Calculated properties

| Formula | Symmetry | System | Theory | Remark | Result | measured |
|---|---|---|---|---|---|---|
| lead(II) oxide (PbO) | P2_12_12_1 | (001) facet, 13.0 Å thick | r²SCAN | - | conduction band minimum below the vacuum level 2.7 eV | - |
| Sn3WSe8 | P-3m1 | - | r2SCAN+rVV10 | doubtful: the cell and its end members may not have kept one structure | mixing enthalpy with respect to P-3m1 SnSe2 and P-3m1 WSe2 48.77 meV atom⁻¹ | - |
| Mg-Co-Al compound Mg2CoAl3 | P6_3/mmc | neutral antisite Mg on the Co sublattice (MgCo), pure-element reservoirs, 36-atom supercell | r²SCAN | - | formation energy 1.2 eV | - |
| antimony triselenide (Sb2Se3) | - | two-dimensional (2D) nanosheet | DFT-LDA | - | E_vac − E_VBM 5.1 eV | - |
| niobium tetrafluoride (NbF4) | I4/mmm | two-dimensional (2D) nanosheet, N = 2 layers | HSE06+D3(BJ) | - | computed band gap Eg 0.0 eV | - |
| Sc2PTe2 | - | Cl substituting for Te (ClTe) in a sheet, 4.17% Cl-doped | r²SCAN | doubtful | workfunction 5.3 eV | - |
| KTO (KTaO3) | R-3 | (11-20) facet, 8.1 Å thick | HSE | - | computed band gap Eg 5.9 eV | bulk KTaO3 (perovskite): band gap 3.5 eV (indirect) |
| Cu-Sn compound Cu5Sn | Cmmm | - | r²SCAN | - | cell parameter a 3.840 Å; b 10.75 Å; cell parameter along the c axis 3.821 Å; mass per unit volume 9.190 g/cc; average distance from each atom to its closest neighbor 2.560 Å; closest atom–atom distance 2.500 Å | - |
| Ti6C5 | C2/m | (110) surface, 8.7 Å film | DFT-LDA | - | computed band gap Eg 0.0 eV | - |
| Ca-Sc-Cu-Ga compound CaScCu2Ga2 | P-3m1 | (11-20) facet, 8.6 Å thick | HSE | - | computed band gap Eg 0.0 eV | - |
| Pt2SSe3 | - | sheet | r2SCAN+rVV10 | doubtful | E_vac − E_VBM 6.2 eV | - |
| La2AsTe | R3m | Br substituting for Te, 1 in 13 | GGA-PBEsol | - | substitution energy -0.2 eV | - |
| V-Cr compound V3Cr | C2/m | - | r²SCAN | - | Poisson's ratio (Voigt–Reuss–Hill average) 0.388; longitudinal wave speed cL in a polycrystal 6.461 km s⁻¹; transverse sound velocity vt of the polycrystalline aggregate 2.767 km s⁻¹; θD from the mean sound velocity 398.9 K | - |
| BaIn4Ga3 | P4/mmm | neutral Ga vacancy (8-fold site), 32-atom cell, from the pure elements | PET-OMat-S (machine-learned potential) | - | formation energy 0.1 eV | - |
| Co-Pt compound Co2Pt | I4/mmm | (110) facet, 7.4 Å thick | GGA-PBEsol | - | surface energy σ 2.6 J m-2 | - |
| Na3Sr2CaSb2Bi | Amm2 | - | evGW@r2SCAN | - | computed widest DOS gap near the Fermi level EF 1.509 eV; computed electronic gap between occupied and empty levels 1.509 eV | - |